Compound & Symmetry & System & Functional & Vibrational energy ħω of C in the fixed host (lowest of three modes) [meV] & Vibrational energy ħω of C in the fixed host (middle of three modes) [meV] & Vibrational energy ħω of C in the fixed host (highest of three modes) [meV] \\
\hline
TaN (tantalum mononitride) & P-62m & C trapped at a vacancy of N, C next to 5 Ta & DFT-r2SCAN & 85 & 86 & 93 \\
TiSi2 (titanium disilicide) & Cmcm & C trapped at a vacancy of Ti, C next to 3 Si and 2 Ti & DFT-r2SCAN & 73 & 89 & 94 \\